[DFT-r2SCAN] one Cl atom replacing one O atom in amorphous In-Ga oxide (In:Ga atomic ratio 3:1), O site originally coordinated by two Ga at 1.81 and 1.99 Å and one In at 2.10 Å (remark: a learned potential made the glass; not checked against measurements; one site in one model): Fermi level, counted upwards from the conduction band minimum, at which the ion takes two electrons and parts into a neutral O vacancy and a distant ion (charge +1) = 0.65 eV
[DFT-HSE06] substitutional chlorine impurity (Cl_O) in low-density (5.24 g cm⁻³) amorphous InGaZnO₄, in place of an O atom that was bonded to two Zn (1.99, 2.00 Å) and two In (2.05, 2.16 Å) (remark: a learned potential made the glass; not checked against measurements; one site in one model; includes a lasting rearrangement of the glass): Fermi level, counted upwards from the conduction band minimum, at which the ion takes two electrons and parts into a neutral O vacancy and a distant ion (charge +1) = 0.26 eV
[DFT-HSE06] F occupying the oxygen site in amorphous 3:1:1 In-Ga-Zn oxide, where the host O had one 1.87 Å bond to Ga and three bonds to In of 2.18, 2.25 and 2.30 Å (remark: a learned potential made the glass; not checked against measurements; one site in one model): Fermi level, counted upwards from the conduction band minimum, at which the ion takes two electrons and parts into a neutral O vacancy and a distant ion (charge +1) = 0.80 eV
[DFT-r2SCAN] F occupying the oxygen site in amorphous 5:1:6 In-Ga-Zn oxide, in place of an O atom that was bonded to two Zn (2.02, 2.03 Å) and two In (2.17, 2.19 Å) (remark: a learned potential made the glass; not checked against measurements; one site in one model): Fermi level, counted upwards from the conduction band minimum, at which the ion takes two electrons and parts into a neutral O vacancy and a distant ion (charge +1) = 1.01 eV
[DD-PBE0] F_O defect in amorphous Ga₂O₃, site average (remark: a learned potential made the glass; not checked against measurements): Fermi level, counted upwards from the conduction band minimum, at which the ion takes two electrons and parts into a neutral O vacancy and a distant ion (charge +1) = -0.62 eV
[DFT-r2SCAN] Cl on O's site in amorphous In-Ga-Zn oxide (In:Ga:Zn = 1:3:2), at an O site originally bonded to Ga at 1.84 Å, Zn at 1.98 Å, Ga at 2.01 Å, Zn at 2.16 Å (remark: a learned potential made the glass; not checked against measurements; one site in one model; a lower form of another sort isn't counted): Fermi level, counted upwards from the conduction band minimum, at which the ion takes two electrons and parts into a neutral O vacancy and a distant ion (charge +1) = 0.26 eV
[DFT-r2SCAN] F on O's site in amorphous In-Ga-Zn oxide (In:Ga:Zn = 3:2:1), at an O site originally bonded to Ga at 1.82 Å, Zn at 1.88 Å, In at 2.14 Å (remark: a learned potential made the glass; not checked against measurements; one site in one model): Fermi level, counted upwards from the conduction band minimum, at which the ion takes two electrons and parts into a neutral O vacancy and a distant ion (charge +1) = 0.68 eV
[HSE06 (relaxed in HSE06)] one F atom replacing one O atom in amorphous In-Ga oxide (In:Ga atomic ratio 2:1), O site originally coordinated by Ga (1.84 Å) and two In (2.11 and 2.20 Å) (remark: a learned potential made the glass; not checked against measurements; one site in one model): Fermi level, counted upwards from the conduction band minimum, at which the ion takes two electrons and parts into a neutral O vacancy and a distant ion (charge +1) = 0.98 eV
[DFT-r2SCAN] Cl on O's site in amorphous In-Ga-Zn oxide (In:Ga:Zn = 4:2:3), at an O site originally bonded to In at 2.05 Å, In at 2.10 Å, In at 2.11 Å (remark: a learned potential made the glass; not checked against measurements; one site in one model; includes a lasting rearrangement of the glass): Fermi level, counted upwards from the conduction band minimum, at which the ion takes two electrons and parts into a neutral O vacancy and a distant ion (charge +1) = 0.85 eV
[DFT-HSE06] F on O's site in amorphous In2O3, at an O site originally bonded to In at 2.12 Å, In at 2.13 Å, In at 2.26 Å, In at 2.36 Å (remark: a learned potential made the glass; not checked against measurements; one site in one model): Fermi level, counted upwards from the conduction band minimum, at which the ion takes two electrons and parts into a neutral O vacancy and a distant ion (charge +1) = 0.68 eV
[HSE06 (relaxed in HSE06)] Cl occupying the oxygen site in amorphous 1:3:6 In-Ga-Zn oxide, O site originally coordinated by two Ga at 1.82 and 1.83 Å and one Zn at 1.98 Å (remark: a learned potential made the glass; not checked against measurements; one site in one model; includes a lasting rearrangement of the glass): Fermi level, counted upwards from the conduction band minimum, at which the ion takes two electrons and parts into a neutral O vacancy and a distant ion (charge +1) = -0.09 eV
[HSE06 (relaxed in HSE06)] F occupying the oxygen site in amorphous 2:1:3 In-Ga-Zn oxide, local environment of the original O: three In–O bonds (2.05, 2.28, 2.29 Å), one Zn–O bond (2.16 Å) (remark: a learned potential made the glass; not checked against measurements; one site in one model): Fermi level, counted upwards from the conduction band minimum, at which the ion takes two electrons and parts into a neutral O vacancy and a distant ion (charge +1) = 0.73 eV
[DFT-HSE06] one F atom replacing one O atom in amorphous Ga-Zn oxide (Ga:Zn atomic ratio 2:1), O site originally coordinated by two Ga at 1.82 and 1.95 Å and one Zn at 1.98 Å (remark: a learned potential made the glass; not checked against measurements; one site in one model): Fermi level, counted upwards from the conduction band minimum, at which the ion takes two electrons and parts into a neutral O vacancy and a distant ion (charge +1) = 0.18 eV
[DFT-r2SCAN] Cl occupying the oxygen site in amorphous 2:1:2 In-Ga-Zn oxide, where the host O had one 1.82 Å bond to Ga and three bonds to In of 2.17, 2.27 and 2.31 Å (remark: a learned potential made the glass; not checked against measurements; one site in one model): Fermi level, counted upwards from the conduction band minimum, at which the ion takes two electrons and parts into a neutral O vacancy and a distant ion (charge +1) = 0.75 eV
[HISS] one F atom replacing one O atom in amorphous In-Zn oxide (In:Zn atomic ratio 1:3), at an O site with original bond lengths of 1.95, 1.98 and 2.01 Å (Zn–O) and 2.22 Å (In–O) (remark: a learned potential made the glass; not checked against measurements; one site in one model): Fermi level, counted upwards from the conduction band minimum, at which the ion takes two electrons and parts into a neutral O vacancy and a distant ion (charge +1) = 0.27 eV
[DD-PBE0] F on O's site in amorphous In-Ga oxide (In:Ga = 1:2), at an O site originally bonded to Ga at 1.84 Å, Ga at 1.88 Å, In at 2.17 Å (remark: a learned potential made the glass; not checked against measurements; one site in one model): Fermi level, counted upwards from the conduction band minimum, at which the ion takes two electrons and parts into a neutral O vacancy and a distant ion (charge +1) = 0.03 eV
[HSE06 (relaxed in HSE06)] F occupying the oxygen site in amorphous 4:1:1 In-Ga-Zn oxide, O site originally coordinated by two Ga at 1.85 and 1.87 Å and one In at 2.13 Å (remark: a learned potential made the glass; not checked against measurements; one site in one model): Fermi level, counted upwards from the conduction band minimum, at which the ion takes two electrons and parts into a neutral O vacancy and a distant ion (charge +1) = 0.83 eV
[DD-PBE0] F occupying the oxygen site in amorphous 2:1:1 In-Ga-Zn oxide, O site originally coordinated by Ga (1.87 Å) and two In (2.10 and 2.25 Å) (remark: a learned potential made the glass; not checked against measurements; one site in one model): Fermi level, counted upwards from the conduction band minimum, at which the ion takes two electrons and parts into a neutral O vacancy and a distant ion (charge +1) = 0.46 eV
[DFT-r2SCAN] Cl occupying the oxygen site in amorphous 1:4:1 In-Ga-Zn oxide, site average (remark: a learned potential made the glass; not checked against measurements; the sites that gave a value needn't be typical; some of the neutral vacancies are shallow in r2SCAN, and may ionise in a larger cell): Fermi level, counted upwards from the conduction band minimum, at which the ion takes two electrons and parts into a neutral O vacancy and a distant ion (charge +1) = 0.52 eV
[DFT-HSE06] F on O's site in amorphous In-Ga oxide (In:Ga = 1:5), mean over 5 sites with 1 In + 2 Ga around the replaced O (remark: a learned potential made the glass; not checked against measurements): Fermi level, counted upwards from the conduction band minimum, at which the ion takes two electrons and parts into a neutral O vacancy and a distant ion (charge +1) = 0.36 eV
[HSE06 (relaxed in HSE06)] one F atom replacing one O atom in amorphous In-Zn oxide (In:Zn atomic ratio 2:1), O site originally coordinated by four In atoms at 2.05, 2.10, 2.20 and 2.34 Å (remark: a learned potential made the glass; not checked against measurements; one site in one model): Fermi level, counted upwards from the conduction band minimum, at which the ion takes two electrons and parts into a neutral O vacancy and a distant ion (charge +1) = 0.83 eV
[HSE06 (relaxed in HSE06)] one F atom replacing one O atom in amorphous Ga-Zn oxide (Ga:Zn atomic ratio 1:5), O site originally coordinated by four Zn atoms at 1.82, 2.05, 2.12 and 2.18 Å (remark: a learned potential made the glass; not checked against measurements; one site in one model): Fermi level, counted upwards from the conduction band minimum, at which the ion takes two electrons and parts into a neutral O vacancy and a distant ion (charge +1) = 0.15 eV
[HSE06 (relaxed in HSE06)] Cl on O's site in amorphous In-Ga oxide (In:Ga = 1:1), at an O site originally bonded to Ga at 1.98 Å, Ga at 2.04 Å, In at 2.16 Å, In at 2.54 Å (remark: a learned potential made the glass; not checked against measurements; one site in one model): Fermi level, counted upwards from the conduction band minimum, at which the ion takes two electrons and parts into a neutral O vacancy and a distant ion (charge +1) = 1.14 eV